* Rh5PtCr2 (P4/mmm), far pair: r2SCAN-L DOS near EF (about ±0.4 eV) 1.077 states/eV per atom, spin polarization P close to the Fermi level 29.42 %, total magnetic moment per cell 6.788 μ_B, largest on-site spin moment 2.383 μ_B
* Zn8PtCa3 (R-3m), substitutional Ag impurity at the Zn site (AgZn) (6-fold site), 1 in 32: HISS DOS near EF (about ±0.4 eV) 0.348 states/eV per atom
* In2Cu9Sc (C2/m), neutral Cu vacancy defect (VCu) (site 1 of 3), 36-atom cell: PBEsol DOS near EF (about ±0.4 eV) 0.486 states/eV per atom
* AlB3P2As2 (P3m1), neutral As vacancy (4-fold site), 32-atom cell: PBEsol DOS near EF (about ±0.4 eV) 0.177 states/eV per atom
* Y6ZrO12 (R-3), neutral O interstitial, 38-atom cell: HISS DOS near EF (about ±0.4 eV) 0.463 states/eV per atom
* Mo2TaSi6 (C222): r2SCAN+SOC DOS near EF (about ±0.4 eV) 0.256 states/eV per atom
* Al3Ni2 (I4/mmm): MS2 DOS near EF (about ±0.4 eV) 0.267 states/eV per atom
* SrAu2ZnSn (I-4m2): HSE06 DOS near EF (about ±0.4 eV) 0.388 states/eV per atom
* MoP (P3m1), substitutional Hf impurity at the Mo site (HfMo), 1 in 18: HSE06 DOS near EF (about ±0.4 eV) 0.346 states/eV per atom
* In3Ti5 (P6_3/mcm), substitutional Mg impurity at the In site (MgIn), 1 in 12: LDA DOS near EF (about ±0.4 eV) 1.291 states/eV per atom
* NiV3Ta2 (R-3m), neutral Ni vacancy defect (Va(Ni)), 24-atom cell: LDA DOS near EF (about ±0.4 eV) 1.231 states/eV per atom
* CdGeAsP (P1): r²SCAN DOS near EF (about ±0.4 eV) 0.243 states/eV per atom
* ordered Mo1.5W0.5CoNi4Cu (I4/mmm): PBEsol DOS near EF (about ±0.4 eV) 1.474 states/eV per atom, spin polarization P close to the Fermi level 13.58 %, largest on-site spin moment 0.847 μ_B, alloy formation enthalpy from the P4/mmm parent compounds W2CoNi4Cu and Mo2CoNi4Cu 2.862 meV atom⁻¹
* NiTiGe (P4/nmm), substitutional Hf impurity at the Ti site (HfTi), 1 in 8: OFR2 DOS near EF (about ±0.4 eV) 0.562 states/eV per atom
* TiSiGe (Fdd2): AM05 DOS near EF (about ±0.4 eV) 0.367 states/eV per atom
* Sc4Sb2PS (P2/m), neutral S-on-P antisite, 32-atom cell: LDA DOS near EF (about ±0.4 eV) 0.402 states/eV per atom
* 1T-SiTe2, substitutional Mn impurity at the Si site (MnSi), 1 in 9: rMS-RPBEl (remark: doubtful) DOS near EF (about ±0.4 eV) 0.339 states/eV per atom, total magnetic moment per cell 2.667 μ_B
* GaAuSc (P-6m2), neutral Sc vacancy defect (VSc) (site 1 of 2), 36-atom cell: rev-vdW-DF2 (remark: doubtful) DOS near EF (about ±0.4 eV) 0.505 states/eV per atom
* L1₂-ordered AgPt3, substitutional Fe impurity at the Ag site (FeAg), 1 in 8: PBEsol DOS near EF (about ±0.4 eV) 0.883 states/eV per atom, spin polarization P close to the Fermi level -5.97 %, total magnetic moment per cell 4.045 μ_B, largest on-site spin moment 3.267 μ_B
* BiMg5Ga2 (I4/mmm): LAK (remark: doubtful) DOS near EF (about ±0.4 eV) 0.291 states/eV per atom
* Sr2Pd4Ge3Si (P-4m2), neutral Sr vacancy, 30-atom cell: r²SCAN DOS near EF (about ±0.4 eV) 0.498 states/eV per atom
* Co8Al7W (Cmmm), middle pair: PBEsol DOS near EF (about ±0.4 eV) 0.564 states/eV per atom, spin polarization P close to the Fermi level 27.45 %, total magnetic moment per cell 6.315 μ_B, largest on-site spin moment 0.545 μ_B, pairwise interaction energy ΔE_int (positive = repulsive) -0.274 eV
* RhMnLaGe2 (I-4m2), substitutional Ni impurity at the Rh site (NiRh), 1 in 6: r²SCAN DOS near EF (about ±0.4 eV) 0.499 states/eV per atom, spin polarization P close to the Fermi level -4.07 %, total magnetic moment per cell 0.453 μ_B, largest on-site spin moment 3.759 μ_B
* Al5Rh2Hf (I4/mmm), neutral interstitial Al (Al(i)), 40-atom cell: PBEsol DOS near EF (about ±0.4 eV) 0.330 states/eV per atom